Calculated properties

According to GGA-PBEsol, Li2GeTe3 (space group Imm2) has a formation enthalpy of -0.5 eV/atom.